Computed values

formula	symmetry	case	method	remark	formation energy [eV]
RuRhCo	I4mm	neutral Rh vacancy, 27-atom cell, from the pure elements	DFT (PBEsol)	-	2.5
trigonal HfRu3Sc2	P-3m1	neutral Ru vacancy defect (Vac(Ru)) (next to 4 Hf and 4 Sc), 36 atoms per supercell, pure elements as reference	HSE06 hybrid DFT	doubtful: it includes the strain energy of another functional's geometry	2.7
cubic IrNiO6Ra2	Fm-3m	neutral O vacancy defect (Vac(O)), 30 atoms per supercell, pure elements as reference	HSE06 hybrid DFT	doubtful: it includes the strain energy of another functional's geometry	2.9
trigonal ordered Sn0.25Ge0.125Si0.625	P3m1	neutral Si interstitial (Si(i)), 64 atoms per supercell, pure elements as reference	PET-MAD-S 1.6 (machine-learned potential)	-	2.9